DFT results

| Compound | Case | Theory | Remark | Vacuum level difference between the polar faces (positive minus negative) [eV] |
|---|---|---|---|---|
| a free-standing (011) film of 12 cation layers cut from polar orthorhombic (Pca21) ZrO2 | polar axis c, bare | r²SCAN+rVV10 | not checked against measurements; it may have no barrier to the lower form; only metastable | -2.31 |
| freestanding (101)-oriented HfO2 thin film 8 cation layers thick, cut from the ferroelectric orthorhombic Pca2_1 phase | polar axis along c, 3 HCl adsorbed on each surface per 36 Å² cell | PBEsol on r²SCAN+rVV10 geometries | not checked against measurements; it may have no barrier to the lower form; sensitive to the arrangement of H; only metastable | -0.53 |